Q: What does r2SCAN give for Ca3Cu4Ge [No. 140]?
A: The calculated band gap Eg is 0.00 eV.

Q: What does PBE give for TaPt2Cu [No. 139]?
A: The calculated band gap Eg is 0.00 eV.